| crystal | symmetry | system | theory | result |
|---|---|---|---|---|
| LaIr2Al2B | P4/mmm, No. 123 | - | DFT (LDA) | average DOS within approximately ±0.2 eV of the Fermi level 0.672 states/eV per atom |
| Nb3S5Se | P3m1 | - | DFT (LDA) | average DOS within approximately ±0.2 eV of the Fermi level 0.940 states/eV per atom |
| TiTaP | Pmmn, No. 59 | with the lattice vectors of TiVP | rVV10 | average DOS within approximately ±0.2 eV of the Fermi level 0.475 states/eV per atom |
| BaCuGa3 | I4mm, No. 107 | - | optPBE-vdW | average DOS within approximately ±0.2 eV of the Fermi level 0.431 states/eV per atom |
| SnSTe | R-3m, No. 166 | - | PBEsol+SOC | average DOS within approximately ±0.2 eV of the Fermi level 0.314 states/eV per atom |
| Ag5AuCu2 | I4/mmm, No. 139 | - | WC | average DOS within approximately ±0.2 eV of the Fermi level 0.273 states/eV per atom |
| Mg2TiSn | P4/mmm, No. 123 | - | r²SCAN+SOC | average DOS within approximately ±0.2 eV of the Fermi level 0.551 states/eV per atom |
| In2Au3As5 | R3m, No. 160 | - | DFT-PBEsol | average DOS within approximately ±0.2 eV of the Fermi level 0.559 states/eV per atom |
| CoPdNi2 | R3m, No. 160 | -1.2% (0001) biaxial strain | DFT-PBEsol | average DOS within approximately ±0.2 eV of the Fermi level 1.231 states/eV per atom; average band velocity magnitude at E_F 2.878 10⁵ m/s; spin polarization P close to the Fermi level -70.47 %; maximum spin magnetic moment on a single atom 1.830 μ_B; elastic strain energy 4.593 meV atom⁻¹; average in-plane stress (σ_xx + σ_yy)/2 (tensile > 0) -5.588 GPa |
| NbRuIrCu | Pmmm, No. 47 | - | DFT-r2SCAN | average DOS within approximately ±0.2 eV of the Fermi level 0.872 states/eV per atom; average band velocity magnitude at E_F 2.895 10⁵ m/s; direction-averaged ω_p 4.723 eV; product of resistivity and electron mean free path, averaged over directions 8.978 10⁻¹⁶ Ω m² |
| copper monoselenide | Pmmn, No. 59 | - | LAK | average DOS within approximately ±0.2 eV of the Fermi level 0.448 states/eV per atom |
| WNi4 | R-3m, No. 166 | with the lattice vectors of WPd4 | HISS | average DOS within approximately ±0.2 eV of the Fermi level 0.489 states/eV per atom; spin polarization P close to the Fermi level -16.25 %; maximum spin magnetic moment on a single atom 0.993 μ_B |